Calculated properties

formula; system; theory; remark; result
initially clean GaAs(110) with 4.4 adsorbed HBr molecules per nm²; 1.35 nm² supercell; r2SCAN+rVV10; -; "mean Bader charge before the modification (surface Ga bonded to 1 Br of the added atoms) 0.68 e; mean Bader charge after the modification (surface Ga bonded to 1 Br of the added atoms) 0.97 e; mean length of the intact back bonds to As before the modification (surface Ga bonded to 1 Br of the added atoms) 2.416 Å; mean length of the intact back bonds to As after the modification (surface Ga bonded to 1 Br of the added atoms) 2.437 Å"
bare TiO2-terminated tetragonal SrTiO3(001) after adsorption of 0.8 HCl per nm²; 1.21 nm² supercell; r2SCAN+rVV10; -; "mean Bader charge before the modification (surface Ti bonded to 1 Cl of the added atoms) 2.29 e; mean Bader charge after the modification (surface Ti bonded to 1 Cl of the added atoms) 2.31 e; mean length of the intact back bonds to O before the modification (surface Ti bonded to 1 Cl of the added atoms) 1.929 Å; mean length of the intact back bonds to O after the modification (surface Ti bonded to 1 Cl of the added atoms) 2.015 Å"
rearranged form of bare C54-TiSi2(001), after adsorbing 0.6 N per nm²; 1.57 nm² supercell; r2SCAN+rVV10; a rebuilt layer, which a real surface needn't reach; "mean Bader charge before the modification (surface Si bonded to 1 N of the added atoms) -0.73 e; mean Bader charge after the modification (surface Si bonded to 1 N of the added atoms) 0.46 e; mean length of the intact back bonds to Si, Ti before the modification (surface Si bonded to 1 N of the added atoms) 2.660 Å; mean length of the intact back bonds to Si, Ti after the modification (surface Si bonded to 1 N of the added atoms) 2.620 Å"
clean Si0.5Ge0.5(100)-p(2×2) with asymmetric dimers after uptake of 1.6 H/nm²; 1.23 nm² supercell; r2SCAN+rVV10; one random arrangement of the alloy; "mean Bader charge before the modification (surface Ge bonded to 1 H of the added atoms) 0.03 e; mean Bader charge after the modification (surface Ge bonded to 1 H of the added atoms) 0.17 e; mean length of the intact back bonds to Ge, Si before the modification (surface Ge bonded to 1 H of the added atoms) 2.490 Å; mean length of the intact back bonds to Ge, Si after the modification (surface Ge bonded to 1 H of the added atoms) 2.437 Å"